First-principles data

compound	space group	case	functional	remark	result
α-Al2O3	-	N_{O}–V_{Al}, charge -1, spin 1/2, about C1 symmetry, nucleus: O with 3 Al at 1.76 to 1.83 Å, 2.76 Å from the atom with the most spin	r2SCAN on HSE06 geometries	in a test radical the isotropic part was over 25% off the all-electron value	¹⁷O isotropic hyperfine coupling constant -4.24 MHz; ¹⁷O anisotropic hfi parameter (A∥ − a)/2 -2.60 MHz
α-quartz SiO2	P3221	B on Si's site next to interstitial Cu, charge +1, spin 1/2, about C1 symmetry, nucleus: O with 2 Si at 1.68 to 1.69 Å and 1 Cu at 1.93 Å, 1.93 Å from the atom with the most spin	DD-PBE0 on HSE06 geometries	-	¹⁷O isotropic hyperfine coupling constant -16.2 MHz; ¹⁷O anisotropic hfi parameter (A∥ − a)/2 -5.23 MHz; eQV_zz/h at the ¹⁷O nucleus 5.15 MHz; Voronoi spin population of the atom 0.023 electrons
Si2N2O	Cmc21	vacancy of O next to a vacancy of O, charge -1, spin 1/2, about Cs symmetry, nucleus: O with 2 Si at 1.63 Å, 3.62 Å from the atom with the most spin	r2SCAN on HSE06 geometries	in a test radical the isotropic part was over 25% off the all-electron value	¹⁷O isotropic hyperfine coupling constant -2.34 MHz; ¹⁷O anisotropic hfi parameter (A∥ − a)/2 -0.54 MHz
monoclinic InGaZnO4	P2/m	Zn_{Ga} defect, Ga and Zn ordered in rows, charge +1, spin 1, about Cs symmetry, nucleus: O with 1 Ga at 1.93 Å and 2 Zn at 2.05 to 2.08 Å, with the most spin, mean of 2 alike	PBEsol on HSE06 geometries	-	¹⁷O isotropic hyperfine coupling constant -8.31 MHz; ¹⁷O anisotropic hfi parameter (A∥ − a)/2 -24.0 MHz; eQV_zz/h at the ¹⁷O nucleus -2.41 MHz; Voronoi spin population of the atom 0.348 electrons
HfZrO4	Pc	C on O's site next to a vacancy of O, polar orthorhombic phase, Hf and Zr in alternate (001) planes, charge +3, spin 1/2, on the O site with 1 Hf and 2 Zr at a mean 2.11 Å and the O site with 2 Hf and 1 Zr at a mean 2.11 Å, about C1 symmetry, nucleus: O with 1 C at 1.40 Å, 1 Hf at 2.17 Å and 2 Zr at 2.21 to 2.28 Å, 1.4 Å from the atom with the most spin	DD-PBE0 on HSE06 geometries	-	¹⁷O isotropic hyperfine coupling constant -8.30 MHz; ¹⁷O anisotropic hfi parameter (A∥ − a)/2 -15.9 MHz; eQV_zz/h at the ¹⁷O nucleus -6.32 MHz; Voronoi spin population of the atom 0.096 electrons
MgO	Fm-3m	vacancy of O next to a vacancy of O, charge +1, spin 1/2, about D2h symmetry, nucleus: O with 6 Mg at 2.05 to 2.12 Å, 2.09 Å from the atom with the most spin, mean of 4 alike	DD-PBE0 on HSE06 geometries	-	¹⁷O isotropic hyperfine coupling constant -6.46 MHz; ¹⁷O anisotropic hfi parameter (A∥ − a)/2 -1.67 MHz; eQV_zz/h at the ¹⁷O nucleus -0.37 MHz; Voronoi spin population of the atom 0.010 electrons
rutile GeO2	P42/mnm	N on O's site, charge +2, spin 1/2, about C1 symmetry, nucleus: O with 1 N at 1.41 Å and 3 Ge at 1.98 to 2.18 Å, 1.41 Å from the atom with the most spin	HSE06	this charge is never the stable one	¹⁷O isotropic hyperfine coupling constant -8.01 MHz; ¹⁷O anisotropic hfi parameter (A∥ − a)/2 -13.3 MHz; eQV_zz/h at the ¹⁷O nucleus -13.2 MHz; η_EFG 0.69; Voronoi spin population of the atom 0.059 electrons; net s-electron spin within the atom's projector augmented-wave sphere 0.001 electrons
monoclinic ZrO2	P21/c	interstitial O, charge -1, spin 1/2, about C1 symmetry, nucleus: O with 3 Zr at 2.05 to 2.16 Å, 2.52 Å from the atom with the most spin	r2SCAN on HSE06 geometries	this charge is never the stable one; in a test radical the isotropic part was over 25% off the all-electron value	¹⁷O isotropic hyperfine coupling constant -10.4 MHz; ¹⁷O anisotropic hfi parameter (A∥ − a)/2 -6.80 MHz
ZnO	-	Si_{Zn}–V_{Zn}, charge +1, spin 1/2, about C1 symmetry, nucleus: O with 3 Zn at 2.00 to 2.01 Å, with the most spin	r2SCAN on HSE06 geometries	in a test radical the isotropic part was over 25% off the all-electron value	¹⁷O isotropic hyperfine coupling constant -71.5 MHz; ¹⁷O anisotropic hfi parameter (A∥ − a)/2 -85.5 MHz
monoclinic HfO2	-	C_{O}–Si_{Hf}, charge +3, spin 1/2, on the O site with 3 Hf at a mean 2.08 Å, about C1 symmetry, nucleus: O with 1 Si at 1.75 Å and 3 Hf at 2.20 to 2.42 Å, 2.62 Å from the atom with the most spin	HSE06	-	¹⁷O isotropic hyperfine coupling constant -7.66 MHz; ¹⁷O anisotropic hfi parameter (A∥ − a)/2 -2.87 MHz; eQV_zz/h at the ¹⁷O nucleus -2.64 MHz; η_EFG 0.12; Voronoi spin population of the atom 0.017 electrons; net s-electron spin within the atom's projector augmented-wave sphere 0.001 electrons
bixbyite In2O3	Ia-3	F on O's site next to N on O's site, charge +1, spin 1/2, about C1 symmetry, nucleus: O with 4 In at 2.11 to 2.26 Å, 2.91 Å from the atom with the most spin	PBEsol on HSE06 geometries	-	¹⁷O isotropic hyperfine coupling constant -4.48 MHz; ¹⁷O anisotropic hfi parameter (A∥ − a)/2 -8.93 MHz; eQV_zz/h at the ¹⁷O nucleus -2.45 MHz; Voronoi spin population of the atom 0.051 electrons